Relaxed structures from a DFT study of interstitial H in amorphous In-W oxide (In:W = 14:1)

They can include metastable forms and reference structures, such as a clean host or a free molecule. Learned potentials proposed many of the starting structures, and made any amorphous part.

A periodic cell (HIn56O96W4, charge +1), relaxed in r2SCAN:
157
Lattice="12.7012 0 0 0 12.7012 0 0 0 12.7012" pbc="T T T"
O 5.713 11.075 0.243
In 4.236 7.339 0.423
O 7.93 7.605 0.444
O 1.409 2.643 0.46
O 2.188 12.004 0.508
O 8.89 10.533 0.573
O 7.111 3.113 0.668
In 6.272 0.342 0.826
In 3.074 1.257 0.887
O 2.975 9.006 0.853
O 0.756 6.209 1.008
In 5.435 4.31 1.231
In 3.822 10.807 1.212
In 12.188 1.82 1.292
In 10.417 9.111 1.277
O 0.071 9.189 1.281
In 11.454 5.421 1.428
In 1.981 4.473 1.457
In 0.357 11.347 1.557
O 5.559 8.655 1.747
In 8.825 2.782 1.828
O 9.564 4.714 1.841
O 3.649 5.865 1.789
O 3.832 3.146 1.88
In 8.379 6.388 2.138
In 9.048 11.926 2.246
O 4.476 12.515 2.235
O 12.487 3.71 2.315
O 10.185 1.268 2.441
O 10.411 7.328 2.352
O 10.888 10.795 2.435
O 7.549 0.701 2.454
O 6.548 5.465 2.528
In 0.61 7.641 2.605
O 0.015 0.383 2.651
O 7.268 10.547 2.866
O 2.461 1.592 3.185
W 6.262 9.175 3.317
O 1.675 11.011 3.341
O 7.584 7.902 3.463
O 2.007 4.311 3.649
O 12.446 5.921 3.607
O 2.263 7.862 3.731
O 8.072 3.234 3.758
W 3.57 2.807 3.977
In 3.413 6.232 4.023
O 5.058 1.782 4.081
O 4.819 10.182 4.085
O 4.532 4.446 4.151
W 0.042 3.999 4.315
O 12.373 8.735 4.302
In 4.649 12.272 4.334
In 1.236 0.178 4.351
In 10.804 1.016 4.427
In 6.598 4.66 4.447
O 9.356 11.813 4.448
In 10.841 6.921 4.482
O 5.041 7.688 4.464
In 11.01 10.331 4.496
In 7.33 1.486 4.61
O 0.022 2.192 4.59
O 8.843 5.817 4.628
O 10.998 4.109 4.691
In 1.613 9.561 4.797
H 5.625 7.038 4.957
O 12.005 12.156 5.113
O 9.801 8.696 5.269
O 6.918 9.334 5.424
O 6.536 12.471 5.511
O 2.983 12.643 5.505
In 9.145 3.947 5.632
In 8.04 7.498 5.614
O 9.341 1.795 5.743
O 2.98 2.739 5.704
O 6.681 3.078 5.902
O 6.408 6.173 5.947
In 8.135 10.998 5.857
O 0.685 4.525 5.952
In 4.96 9.203 6.188
O 3.285 6.115 6.271
O 2.898 8.973 6.344
O 10.897 6.434 6.506
O 0.943 10.784 6.505
O 10.846 10.561 6.773
O 0.719 0.629 6.938
O 4.593 11.033 7.027
In 2.573 4.304 7.192
W 12.152 11.824 7.205
In 10.702 8.392 7.325
In 2.813 1.035 7.355
In 2.068 7.413 7.53
O 11.214 3.287 7.635
In 5.181 6.202 7.622
O 8.585 7.637 7.631
O 0.123 8.215 7.649
O 10.988 0.478 7.711
O 8.434 3.972 7.682
In 11.964 5.227 7.759
In 2.676 10.702 7.767
In 6.019 12.309 7.75
In 6.25 2.859 7.922
O 7.671 10.829 7.855
O 4.758 1.301 8.045
In 9.468 2.014 8.025
O 4.578 4.189 8.021
O 5.529 8.372 8.173
In 12.65 2.027 8.293
O 1.219 5.619 8.349
O 7.6 1.088 8.397
O 1.935 2.708 8.432
In 8.506 5.704 8.893
In 7.498 8.926 8.924
O 12.588 11.295 8.861
O 2.476 9.03 9.04
O 2.581 12.318 9.023
O 3.618 6.447 9.094
O 10.596 5.664 9.331
O 6.396 5.824 9.38
O 10.754 9.004 9.366
In 0.249 9.238 9.477
O 5.736 12.094 9.856
In 4.146 8.227 10.029
O 9.674 2.372 10.138
O 5.862 2.849 10.134
O 12.696 1.26 10.24
In 4.699 4.691 10.223
In 7.75 12.33 10.204
O 8.513 7.462 10.255
O 9.841 12.15 10.288
In 4.567 1.01 10.376
O 0.031 4.22 10.535
In 1.513 5.853 10.481
O 7.814 10.153 10.636
O 0.214 7.485 10.734
In 10.713 7.255 10.764
In 9.912 10.256 10.943
In 1.45 2.785 10.964
In 10.626 4.128 11.023
O 8.393 4.689 10.963
In 1.273 12.267 10.966
O 2.853 4.352 11.124
O 2.658 1.14 11.198
O 0.905 10.26 11.18
In 10.835 0.942 11.295
In 7.628 2.78 11.34
In 7.199 6.442 11.533
O 2.806 7.307 11.52
O 5.594 8.213 11.538
O 7.777 0.769 11.958
O 10.884 8.899 12.034
O 5.404 5.495 12.181
O 10.802 5.803 12.222
In 1.257 8.554 12.345
O 4.864 1.38 12.483
In 7.043 9.53 12.612
O 12.224 12.665 12.603
O 10.692 2.591 12.667

A periodic cell (HIn56O96W4, charge +1), relaxed in HSE06:
157
Lattice="12.7012 0 0 0 12.7012 0 0 0 12.7012" pbc="T T T"
O 5.755 11.081 0.234
In 4.231 7.348 0.411
O 7.874 7.576 0.434
O 1.435 2.658 0.472
O 2.219 12.015 0.505
O 8.856 10.509 0.642
O 7.123 3.126 0.68
In 6.285 0.345 0.836
O 3.003 9.037 0.801
In 3.077 1.267 0.912
O 0.738 6.189 1.04
In 3.864 10.823 1.146
In 5.442 4.326 1.234
In 12.197 1.826 1.297
In 10.43 9.138 1.275
O 0.089 9.199 1.26
In 11.438 5.41 1.43
In 1.981 4.486 1.479
In 0.385 11.356 1.556
O 9.548 4.723 1.847
O 3.649 5.884 1.776
O 5.539 8.68 1.77
In 8.806 2.797 1.875
O 3.843 3.167 1.882
In 8.367 6.403 2.129
O 4.487 12.491 2.236
O 12.47 3.708 2.321
O 10.398 7.345 2.335
In 9.03 11.908 2.282
O 10.885 10.802 2.446
O 7.55 0.692 2.464
O 10.176 1.288 2.468
O 6.564 5.444 2.539
O 0.049 0.391 2.623
In 0.575 7.636 2.6
O 7.242 10.537 2.924
O 2.475 1.601 3.184
W 6.239 9.167 3.339
O 1.642 11.011 3.363
O 7.554 7.892 3.471
O 1.997 4.309 3.641
O 12.409 5.911 3.607
O 2.226 7.843 3.723
O 8.045 3.238 3.787
W 3.572 2.817 3.97
In 3.402 6.242 4.022
O 5.054 1.801 4.073
O 4.519 4.462 4.139
O 4.822 10.185 4.128
In 1.227 0.176 4.346
W 0.024 3.995 4.314
O 12.362 8.74 4.284
In 4.634 12.274 4.321
In 10.786 1.027 4.444
In 6.575 4.668 4.462
In 10.824 6.917 4.48
O 5.024 7.691 4.472
In 11.001 10.329 4.5
O 9.34 11.791 4.466
In 7.303 1.503 4.638
O 0.012 2.195 4.574
O 10.995 4.091 4.716
O 8.854 5.82 4.656
In 1.597 9.547 4.792
H 5.611 7.05 4.964
O 11.987 12.172 5.102
O 9.808 8.676 5.266
O 6.904 9.313 5.441
O 6.506 12.488 5.515
O 2.986 12.676 5.491
In 9.131 3.946 5.633
In 8.041 7.498 5.62
O 9.328 1.802 5.747
O 2.998 2.761 5.684
In 8.071 11.006 5.832
O 6.673 3.093 5.924
O 0.687 4.513 5.93
O 6.399 6.185 5.942
In 4.949 9.214 6.205
O 3.278 6.111 6.274
O 2.89 8.968 6.332
O 10.946 6.446 6.505
O 0.948 10.799 6.481
O 10.881 10.538 6.751
O 0.714 0.616 6.935
O 4.579 11.025 7.066
In 2.578 4.304 7.185
W 12.152 11.821 7.193
In 10.727 8.384 7.31
In 2.816 1.016 7.361
In 2.075 7.407 7.525
In 5.19 6.194 7.621
O 8.598 7.635 7.628
O 0.149 8.23 7.648
O 10.985 0.461 7.695
O 11.241 3.272 7.672
O 8.469 3.982 7.676
In 11.962 5.213 7.758
In 2.654 10.687 7.761
O 7.647 10.822 7.831
In 6.006 12.299 7.78
In 6.235 2.838 7.929
In 9.476 2.021 8.035
O 4.587 4.19 8.021
O 4.754 1.289 8.06
O 5.538 8.362 8.171
In 12.674 2.009 8.29
O 1.214 5.62 8.341
O 7.605 1.096 8.404
O 1.941 2.701 8.383
O 12.559 11.27 8.833
In 8.521 5.7 8.896
In 7.5 8.918 8.904
O 2.493 9.018 9.03
O 2.544 12.298 9
O 3.632 6.449 9.079
O 10.606 5.661 9.338
O 6.405 5.815 9.372
O 10.774 8.975 9.352
In 0.263 9.226 9.471
O 5.749 12.124 9.878
In 4.146 8.211 10.023
O 9.7 2.365 10.143
O 5.866 2.855 10.146
O 0.023 1.26 10.231
In 4.704 4.694 10.212
O 8.511 7.455 10.247
In 7.755 12.344 10.227
O 9.833 12.152 10.344
In 4.598 1.037 10.411
In 1.504 5.852 10.471
O 0.051 4.217 10.552
O 7.826 10.149 10.617
O 0.218 7.494 10.747
In 10.723 7.239 10.777
In 9.92 10.229 10.863
In 1.459 2.79 10.988
In 10.648 4.113 11.015
O 8.398 4.684 10.955
In 1.299 12.276 10.964
O 2.853 4.354 11.067
O 0.929 10.269 11.147
O 2.674 1.151 11.169
In 10.88 0.939 11.287
In 7.631 2.798 11.357
In 7.193 6.432 11.511
O 2.799 7.301 11.514
O 5.575 8.218 11.535
O 7.743 0.796 11.951
O 10.824 8.898 12.025
O 5.41 5.484 12.171
O 10.814 5.778 12.217
In 1.282 8.585 12.327
O 4.855 1.36 12.515
O 10.75 2.576 12.644
In 7.06 9.52 12.602
O 12.268 12.665 12.588

A periodic cell (HIn56O96W4, charge -1), relaxed in r2SCAN:
157
Lattice="12.7012 0 0 0 12.7012 0 0 0 12.7012" pbc="T T T"
O 5.563 10.979 0.261
O 2.068 12.06 0.309
O 1.41 2.682 0.438
In 4.203 7.386 0.418
O 7.918 7.551 0.467
O 7.085 3.244 0.614
In 6.232 0.226 0.66
O 8.787 10.44 0.697
O 2.9 9.017 0.845
In 3.043 1.283 0.876
O 0.758 6.336 1.009
In 5.447 4.377 1.314
O 0.004 9.211 1.303
In 3.615 10.846 1.314
In 0.207 11.344 1.282
In 11.41 5.485 1.363
In 10.372 9.057 1.409
In 12.145 2.086 1.472
In 1.986 4.546 1.462
O 9.521 4.696 1.765
O 3.669 5.893 1.798
O 5.577 8.577 1.768
In 8.667 2.76 1.906
O 3.824 3.192 1.888
O 7.685 0.724 2.018
In 8.349 6.359 2.18
O 4.394 12.577 2.156
O 0.109 0.38 2.343
O 12.6 3.972 2.251
O 10.505 7.223 2.416
In 8.845 11.797 2.434
O 10.339 1.667 2.54
O 10.694 10.754 2.608
O 6.521 5.517 2.663
In 0.67 7.677 2.667
O 7.047 10.643 3.036
O 1.846 11.094 3.071
O 2.446 1.648 3.169
O 7.749 8.047 3.417
W 6.184 9.078 3.379
O 2.458 7.909 3.594
O 7.841 3.143 3.735
O 2.025 4.31 3.678
O 0.029 6.024 3.88
O 5.063 1.742 4.027
W 3.637 2.807 3.958
In 3.678 6.355 4.032
O 4.683 10.186 4.077
In 1.18 0.177 4.166
O 4.567 4.447 4.165
O 12.646 8.883 4.263
In 4.658 12.266 4.266
O 0.015 2.228 4.43
W 0.208 4.06 4.365
In 10.7 1.193 4.518
O 11.082 4.256 4.526
In 10.861 6.586 4.529
O 5.22 7.763 4.469
O 8.913 12.66 4.474
In 6.685 4.649 4.612
In 1.899 9.686 4.578
In 11.067 10.141 4.584
H 9.163 10.279 4.634
O 8.796 5.756 4.661
In 7.453 1.524 4.902
O 11.901 12.203 4.992
O 10.079 8.306 5.355
O 2.925 12.615 5.397
O 6.927 9.357 5.498
In 8.006 7.524 5.588
O 6.402 12.495 5.589
O 3.04 2.726 5.7
In 8.093 11.114 5.799
O 9.431 2.159 5.914
O 6.484 3.02 5.989
In 9.547 4.259 6.03
O 0.701 4.353 6.074
O 6.585 6.068 6.184
In 4.991 9.14 6.219
O 3.326 6.11 6.258
O 2.898 8.942 6.264
O 0.938 10.807 6.308
O 10.788 6.001 6.642
O 10.888 10.494 6.743
O 0.699 0.641 6.863
O 4.529 10.971 7.021
W 12.159 11.798 7.094
In 2.8 1.025 7.249
In 2.628 4.266 7.199
In 2.046 7.406 7.429
In 10.678 8.201 7.397
O 8.577 7.664 7.643
O 0.066 8.066 7.642
O 10.988 0.439 7.656
O 11.214 3.263 7.744
In 5.195 6.22 7.664
In 2.593 10.651 7.651
In 5.906 12.292 7.732
O 8.374 3.974 7.821
O 7.664 10.919 7.875
In 6.225 2.875 7.986
O 4.699 1.312 8.071
In 9.445 1.994 8.093
O 4.548 4.208 8.094
In 12.042 5.144 8.079
O 5.564 8.407 8.248
O 7.56 1.092 8.345
In 12.647 1.935 8.318
O 1.317 5.625 8.335
O 1.912 2.663 8.41
O 12.687 11.25 8.723
In 8.425 5.742 8.927
O 2.584 12.265 8.901
O 2.419 8.998 8.96
In 7.596 9.018 8.973
O 3.631 6.468 9.131
O 10.517 5.718 9.393
O 10.746 8.988 9.371
O 6.347 5.825 9.471
In 0.184 9.199 9.454
O 5.695 12.067 9.835
In 4.138 8.281 9.999
In 7.765 12.259 10.025
O 9.841 12.172 10.142
O 9.663 2.373 10.176
O 5.838 2.888 10.152
O 0.032 1.135 10.298
O 0 4.204 10.294
In 4.66 4.719 10.276
O 8.438 7.466 10.277
In 4.618 1.05 10.362
In 1.566 5.915 10.443
O 0.173 7.459 10.733
O 7.903 10.183 10.73
In 1.473 12.179 10.742
In 10.593 7.35 10.786
In 1.406 2.791 10.95
In 10.606 4.14 10.998
O 8.387 4.694 10.99
O 2.677 1.184 11.064
O 0.918 10.228 11.135
O 2.79 4.379 11.159
In 10.831 0.895 11.286
In 7.612 2.783 11.335
In 10.013 10.59 11.421
O 2.791 7.361 11.504
O 5.56 8.218 11.545
In 7.156 6.416 11.568
O 7.656 0.749 11.755
O 10.792 8.878 12.139
O 5.344 5.52 12.225
O 10.86 5.817 12.157
In 1.172 8.506 12.363
O 4.824 1.399 12.465
O 10.973 2.585 12.526
O 11.455 11.944 12.478
In 6.987 9.502 12.616

A periodic cell (HIn56O96W4, charge -1), relaxed in HSE06:
157
Lattice="12.7012 0 0 0 12.7012 0 0 0 12.7012" pbc="T T T"
O 5.604 10.988 0.259
O 2.106 12.079 0.302
In 4.199 7.388 0.411
O 7.857 7.53 0.449
O 1.449 2.695 0.456
In 6.258 0.241 0.623
O 7.088 3.23 0.608
O 8.781 10.409 0.702
O 2.929 9.049 0.811
In 3.054 1.292 0.94
O 0.745 6.322 1.029
In 5.46 4.377 1.308
O 0.029 9.235 1.28
In 3.672 10.862 1.254
In 0.269 11.368 1.266
In 11.395 5.481 1.37
In 10.428 9.065 1.414
In 12.141 2.095 1.49
In 1.984 4.558 1.485
O 9.502 4.708 1.775
O 3.667 5.904 1.787
O 5.564 8.588 1.787
O 7.756 0.694 1.916
In 8.649 2.768 1.93
O 3.846 3.209 1.91
In 8.328 6.374 2.148
O 4.397 12.561 2.173
O 0.117 0.389 2.333
O 12.589 3.974 2.254
O 10.486 7.226 2.399
In 8.805 11.751 2.457
O 10.35 1.742 2.572
O 6.537 5.49 2.659
In 0.653 7.667 2.657
O 10.628 10.719 2.655
O 7.062 10.605 3.059
O 1.818 11.105 3.098
O 2.447 1.667 3.173
O 7.713 8.007 3.438
W 6.17 9.063 3.394
O 2.427 7.896 3.593
O 7.752 3.093 3.719
O 2.013 4.326 3.67
O 12.693 6.025 3.862
W 3.639 2.823 3.965
In 3.663 6.359 4.033
O 5.037 1.749 4.053
O 4.713 10.198 4.092
In 1.176 0.183 4.165
O 4.559 4.459 4.171
O 12.625 8.891 4.225
In 4.638 12.268 4.275
O 0.017 2.247 4.428
W 0.2 4.064 4.363
In 10.68 1.186 4.516
O 11.086 4.26 4.547
In 10.836 6.569 4.521
O 5.182 7.772 4.459
O 8.881 12.67 4.474
In 6.687 4.646 4.613
In 1.864 9.674 4.568
In 11.062 10.138 4.607
O 8.8 5.729 4.716
H 9.152 10.27 4.713
In 7.464 1.533 4.972
O 11.889 12.224 4.995
O 10.082 8.287 5.36
O 2.921 12.651 5.395
O 6.91 9.33 5.507
In 8.004 7.512 5.602
O 6.384 12.504 5.604
O 3.038 2.754 5.691
In 8.042 11.111 5.8
O 9.444 2.169 5.922
O 6.512 3.042 6.02
O 0.712 4.373 6.047
In 9.581 4.264 6.072
O 6.551 6.084 6.156
O 2.886 8.943 6.241
In 4.977 9.132 6.219
O 3.318 6.119 6.269
O 0.937 10.826 6.288
O 10.826 6 6.658
O 10.917 10.491 6.735
O 0.691 0.635 6.871
O 4.516 10.953 7.019
W 12.159 11.804 7.092
In 2.795 1.033 7.246
In 2.629 4.28 7.198
In 2.046 7.41 7.421
In 10.698 8.162 7.386
O 8.582 7.651 7.646
O 0.092 8.094 7.624
In 2.578 10.638 7.624
O 10.988 0.428 7.664
In 5.205 6.211 7.665
In 5.871 12.279 7.739
O 11.237 3.252 7.76
O 8.41 3.985 7.835
O 7.637 10.916 7.876
In 6.204 2.858 7.995
O 4.696 1.306 8.067
In 9.452 2.003 8.108
O 4.549 4.211 8.09
In 12.05 5.128 8.104
O 5.569 8.396 8.243
O 7.57 1.099 8.336
In 12.662 1.925 8.325
O 1.312 5.636 8.34
O 1.905 2.67 8.363
O 12.683 11.239 8.702
In 8.443 5.736 8.944
O 2.439 8.991 8.94
O 2.571 12.25 8.854
In 7.605 9.006 8.965
O 3.649 6.46 9.133
O 10.769 8.924 9.341
O 10.531 5.708 9.411
In 0.179 9.197 9.444
O 6.358 5.811 9.465
O 5.69 12.084 9.828
In 4.14 8.269 9.985
In 7.763 12.25 9.991
O 9.697 2.369 10.185
O 5.831 2.896 10.154
O 9.827 12.167 10.2
O 0.056 1.129 10.294
O 0.018 4.198 10.31
In 4.656 4.724 10.266
O 8.438 7.456 10.276
In 4.645 1.065 10.383
In 1.566 5.922 10.444
O 0.191 7.477 10.746
O 7.894 10.177 10.717
In 1.513 12.19 10.699
In 10.6 7.349 10.793
O 2.687 1.195 10.994
In 1.415 2.795 10.987
In 10.626 4.133 11.006
O 8.393 4.687 10.992
O 2.788 4.385 11.121
O 0.953 10.249 11.096
In 10.873 0.886 11.28
In 7.612 2.795 11.329
In 7.143 6.403 11.546
O 2.791 7.364 11.501
O 5.537 8.222 11.541
In 9.969 10.625 11.51
O 7.59 0.768 11.68
O 10.762 8.888 12.132
O 5.347 5.508 12.218
O 10.867 5.808 12.16
In 1.204 8.548 12.339
O 4.792 1.368 12.487
O 11.038 2.568 12.507
O 11.46 11.946 12.509
In 6.988 9.486 12.595

A periodic cell (In56O96W4), relaxed in r2SCAN:
156
Lattice="12.7012 0 0 0 12.7012 0 0 0 12.7012" pbc="T T T"
O 5.658 11.052 0.238
O 2.101 12.023 0.328
In 4.248 7.372 0.378
O 7.934 7.556 0.447
O 1.379 2.681 0.459
O 7.083 3.143 0.663
O 8.816 10.507 0.664
In 6.242 0.306 0.806
O 2.95 9.003 0.822
In 3.023 1.262 0.858
O 0.751 6.273 1.002
In 5.431 4.352 1.249
O 0.032 9.152 1.237
In 3.718 10.829 1.198
In 11.394 5.497 1.333
In 10.341 9.081 1.311
In 0.21 11.292 1.277
In 12.097 2.035 1.441
In 1.982 4.538 1.452
O 9.513 4.705 1.736
O 5.58 8.634 1.717
O 3.804 3.203 1.844
O 3.663 5.925 1.789
In 8.716 2.795 1.918
In 8.358 6.375 2.194
O 4.4 12.539 2.178
O 0.11 0.365 2.287
O 12.451 3.905 2.259
O 10.487 7.273 2.345
In 8.949 11.864 2.329
O 7.564 0.763 2.419
O 10.218 1.424 2.533
O 10.819 10.766 2.466
O 6.508 5.493 2.596
In 0.616 7.656 2.619
O 7.139 10.637 2.943
O 2.466 1.597 3.115
O 1.682 11.024 3.154
W 6.22 9.141 3.316
O 7.719 8.046 3.376
O 1.955 4.212 3.617
O 2.311 7.894 3.683
O 8.002 3.321 3.826
O 12.548 5.957 3.762
W 3.544 2.836 3.927
O 5.036 1.802 3.999
In 3.671 6.441 3.994
In 1.197 0.18 4.121
O 4.468 4.492 4.136
O 4.75 10.208 4.051
W 0.061 4.054 4.315
O 12.425 8.778 4.278
In 4.63 12.271 4.295
O 0.001 2.189 4.378
In 10.737 1.097 4.536
In 6.509 4.738 4.549
In 10.866 6.949 4.506
O 5.251 7.769 4.457
In 11.031 10.351 4.508
O 9.361 11.886 4.491
O 8.883 5.903 4.551
In 7.254 1.561 4.658
O 10.996 4.087 4.692
In 1.688 9.643 4.675
O 12.03 12.231 5.021
O 9.844 8.694 5.264
O 6.97 9.415 5.435
O 2.911 12.644 5.41
O 6.503 12.518 5.506
In 9.144 4.057 5.628
In 7.992 7.553 5.567
O 2.996 2.735 5.668
O 9.258 1.874 5.777
O 6.516 3.085 5.917
In 8.119 11.077 5.884
O 0.688 4.406 5.986
In 5.003 9.165 6.147
O 3.339 6.145 6.237
O 6.638 6.051 6.17
O 2.912 8.983 6.247
O 0.942 10.812 6.408
O 10.885 6.405 6.522
O 10.874 10.596 6.725
O 4.604 11.029 6.941
O 0.704 0.673 6.963
In 2.602 4.309 7.162
W 12.187 11.861 7.163
In 2.801 1.05 7.269
In 10.693 8.411 7.33
In 2.058 7.436 7.423
O 10.974 0.483 7.637
In 5.196 6.228 7.62
O 8.602 7.723 7.605
O 0.119 8.238 7.587
In 2.684 10.68 7.646
O 11.217 3.257 7.655
O 8.437 3.981 7.65
In 5.969 12.327 7.743
In 11.958 5.198 7.779
In 6.226 2.874 7.936
O 7.658 10.902 7.894
O 4.72 1.314 8.041
In 9.446 2.009 8.018
O 4.561 4.208 8.034
O 5.559 8.4 8.182
O 1.232 5.653 8.264
O 7.553 1.128 8.376
In 12.663 2.045 8.379
O 1.953 2.706 8.4
In 8.466 5.738 8.818
O 12.633 11.31 8.81
O 2.491 9.017 8.941
O 2.61 12.275 8.919
In 7.568 8.987 8.966
O 3.617 6.444 9.092
O 10.556 5.682 9.29
O 6.383 5.816 9.401
O 10.787 9.065 9.383
In 0.264 9.215 9.431
O 5.714 12.093 9.848
In 4.153 8.247 9.983
O 9.679 2.361 10.125
O 5.854 2.877 10.146
O 9.808 12.205 10.09
In 4.681 4.716 10.229
O 8.49 7.432 10.218
In 7.747 12.267 10.156
O 0.039 1.16 10.314
O 0.025 4.143 10.312
In 4.617 1.058 10.379
In 1.539 5.862 10.379
In 10.654 7.303 10.706
O 0.203 7.452 10.683
O 7.947 10.158 10.698
In 1.435 12.179 10.746
In 10.63 4.114 10.926
O 8.397 4.666 10.941
In 1.436 2.784 10.993
O 2.682 1.16 11.104
O 2.819 4.373 11.128
O 1.008 10.196 11.111
In 10.17 10.501 11.139
In 10.823 0.875 11.27
In 7.635 2.769 11.342
In 7.216 6.411 11.527
O 2.812 7.309 11.479
O 5.599 8.227 11.502
O 7.731 0.75 11.917
O 10.875 5.78 12.102
O 10.784 8.832 12.071
O 5.393 5.513 12.185
In 1.229 8.476 12.327
O 11.576 11.88 12.318
O 4.839 1.392 12.494
O 10.841 2.537 12.566
In 7.044 9.525 12.592

A periodic cell (HIn56O96W4, charge +1), relaxed in r2SCAN:
157
Lattice="12.7012 0 0 0 12.7012 0 0 0 12.7012" pbc="T T T"
O 5.679 11.071 0.259
O 1.408 2.659 0.447
In 4.22 7.373 0.373
O 7.912 7.56 0.436
O 2.186 12.015 0.499
O 8.838 10.52 0.632
O 7.13 3.245 0.68
In 6.24 0.324 0.843
In 3.056 1.266 0.877
O 2.958 9.019 0.859
O 0.793 6.225 0.99
In 5.377 4.286 1.152
In 12.175 1.851 1.283
O 0.07 9.228 1.266
In 10.441 9.165 1.265
In 3.792 10.817 1.272
In 11.481 5.421 1.4
In 1.996 4.5 1.459
In 0.343 11.393 1.546
O 5.579 8.62 1.706
O 9.573 4.723 1.837
O 3.746 5.895 1.786
In 8.786 2.806 1.883
O 3.797 3.173 1.863
In 8.502 6.446 2.15
O 4.46 12.556 2.231
O 12.51 3.742 2.291
O 10.51 7.356 2.304
In 8.967 11.903 2.296
O 10.177 1.333 2.449
O 10.872 10.842 2.438
O 7.544 0.772 2.454
O 6.524 5.542 2.555
In 0.621 7.663 2.581
O 0.007 0.423 2.654
H 5.973 6.335 2.666
O 7.161 10.601 2.922
O 2.46 1.605 3.191
W 6.206 9.139 3.318
O 1.691 11.051 3.312
O 7.667 7.985 3.367
O 2.014 4.306 3.639
O 12.483 5.948 3.607
O 2.271 7.886 3.712
O 7.963 3.348 3.789
O 5.046 1.825 4.039
W 3.551 2.834 3.97
O 4.754 10.215 4.047
O 4.527 4.498 4.118
In 3.544 6.37 4.073
W 0.082 4.029 4.304
O 12.385 8.77 4.276
In 4.66 12.288 4.338
In 1.238 0.2 4.356
In 10.821 1.053 4.413
O 5.186 7.725 4.379
O 8.893 5.901 4.525
In 10.88 6.965 4.473
In 11.001 10.354 4.493
O 9.348 11.852 4.46
In 7.332 1.523 4.635
O 0.05 2.223 4.59
O 11.021 4.123 4.628
In 6.512 4.644 4.644
In 1.622 9.596 4.763
O 12.004 12.18 5.099
O 9.811 8.704 5.246
O 6.931 9.368 5.413
In 7.989 7.521 5.548
O 6.524 12.503 5.519
O 2.988 12.663 5.518
In 9.209 4.058 5.596
O 9.337 1.875 5.689
O 2.997 2.767 5.704
O 0.698 4.559 5.948
In 8.108 11.026 5.85
O 6.553 2.983 5.955
O 6.606 6.049 6.147
In 4.957 9.14 6.115
O 3.326 6.145 6.276
O 2.889 8.969 6.305
O 10.861 6.405 6.488
O 0.936 10.796 6.491
O 10.844 10.575 6.758
O 0.713 0.647 6.933
O 4.622 10.986 6.996
In 2.582 4.324 7.193
W 12.141 11.842 7.192
In 10.674 8.391 7.299
In 2.801 1.046 7.372
In 2.061 7.429 7.508
O 11.22 3.314 7.609
O 8.459 4.004 7.611
In 5.195 6.224 7.627
O 8.579 7.688 7.588
O 0.098 8.196 7.624
O 10.971 0.5 7.677
In 2.696 10.709 7.718
In 11.973 5.254 7.76
In 5.997 12.299 7.761
O 7.678 10.864 7.863
In 9.454 2.052 7.986
In 6.22 2.844 7.967
O 4.566 4.201 8.037
O 4.734 1.288 8.094
O 5.524 8.386 8.161
In 12.64 2.05 8.282
O 1.232 5.64 8.34
O 7.594 1.105 8.405
O 1.928 2.727 8.428
In 8.497 5.745 8.818
O 12.557 11.309 8.849
In 7.49 8.954 8.904
O 2.466 9.04 9
O 2.559 12.298 9.005
O 3.624 6.459 9.099
O 10.584 5.689 9.31
O 10.757 9.011 9.338
O 6.404 5.833 9.392
In 0.247 9.247 9.44
O 5.734 12.104 9.875
In 4.148 8.258 9.995
O 9.681 2.379 10.109
O 0.009 1.269 10.222
O 5.861 2.874 10.158
In 4.683 4.72 10.214
O 8.516 7.482 10.223
In 7.748 12.359 10.211
O 9.832 12.174 10.3
In 4.59 1.034 10.407
O 0.032 4.232 10.492
In 1.506 5.876 10.475
O 7.808 10.169 10.64
O 0.203 7.507 10.722
In 10.704 7.268 10.753
O 8.409 4.697 10.927
In 9.909 10.259 10.877
In 1.288 12.276 10.932
In 1.45 2.801 10.958
In 10.624 4.143 10.987
O 2.844 4.379 11.143
O 0.897 10.277 11.144
O 2.669 1.152 11.187
In 10.852 0.964 11.278
In 7.642 2.81 11.352
In 7.212 6.438 11.496
O 2.793 7.352 11.49
O 5.589 8.231 11.511
O 7.739 0.807 11.973
O 10.856 8.924 12.014
O 5.401 5.514 12.158
O 10.816 5.81 12.206
In 1.25 8.595 12.324
O 4.874 1.45 12.514
O 10.715 2.618 12.629
In 7.027 9.525 12.622
O 12.229 12.689 12.597
